Ag2PbSSe (I4cm, No. 108) / r2SCAN+rVV10 / EFG Vzz (S) 2.33 ×10²¹ V/m² / (Vxx − Vyy)/Vzz at the S site 0.00 / magnitude of the S quadrupole coupling constant 3.91 MHz / position of the highest-frequency peak in the sulfur NQR spectrum 1.96 MHz
C4H6O6Zn (P2_1/c, No. 14) / HSE06 / calculated band gap 4.13 eV
Fe5Rh3 (Cmmm) / r2SCAN / elastic constant C11 322 GPa / elastic constant C12 154 GPa / elastic constant C13 155 GPa / elastic constant C22 363 GPa / elastic constant C23 114 GPa / elastic constant C33 360 GPa
CsI4InSn (I4mm, No. 107) / r2SCAN+rVV10 / cell volume per atom 48.1 Å³ per atom
InNTiZr (P-3m1, No. 164) / r2SCAN / EFG Vzz (Zr) 2.96 ×10²¹ V/m² / (Vxx − Vyy)/Vzz at the Zr site 0.00 / magnitude of the Zr quadrupole coupling constant 12.6 MHz / position of the highest-frequency peak in the zirconium NQR spectrum 3.78 MHz / EFG Vzz (Ti) 1.80 ×10²¹ V/m² / (Vxx − Vyy)/Vzz at the Ti site 0.00
C2KN4Y (Pbcn, No. 60) / r2SCAN shifted to the HSE06 gap / energy at which direct absorption first reaches 1 per micrometre 5.20 eV / calculated excess of the optical onset over the energy gap 0.10 eV / energy at which direct absorption first reaches 10 per micrometre 5.29 eV / coefficient of direct absorption for 589 nm light 0.00 per μm / photovoltaic efficiency limit of a 0.5 μm film from direct optical transitions 0.0 %
Cl8Li2OsRb (P-1, No. 2) / r2SCAN+rVV10 / E_f -1.41 eV per atom
B2CaGa2O7 (R32, No. 155) / r2SCAN / EFG Vzz (Ca) -3.69 ×10²¹ V/m² / (Vxx − Vyy)/Vzz at the Ca site 0.00 / magnitude of the Ca quadrupole coupling constant 3.64 MHz / position of the highest-frequency peak in the calcium NQR spectrum 0.780 MHz / EFG Vzz (Ga) -7.95 ×10²¹ V/m² / (Vxx − Vyy)/Vzz at the Ga site 0.00
RuSc5 (C2/m, No. 12) / r2SCAN / closest Sc–Ru contact distance 2.68 angstrom / closest Sc–Sc contact distance 3.11 angstrom
Cs3Sb3Sn (Cm, No. 8) / r2SCAN+rVV10 / electronic density of states N(EF) with SO coupling 0.02 per eV per atom
Cs2SSe2Si (C2/m, No. 12) / r2SCAN+rVV10 / K/G 2.27 / longitudinal wave speed cL 2.64 km s⁻¹ / shear wave velocity 1.39 km s⁻¹ / vm 1.56 km s⁻¹ / T_Debye 141 K / minimum lattice contribution to the thermal conductivity 0.28 W m-1 K-1
MgRu4Sc3 (R-3m, No. 166) / r2SCAN / EFG Vzz (Mg) -0.07 ×10²¹ V/m² / (Vxx − Vyy)/Vzz at the Mg site 0.00 / magnitude of the Mg quadrupole coupling constant 0.352 MHz / position of the highest-frequency peak in the magnesium NQR spectrum 0.106 MHz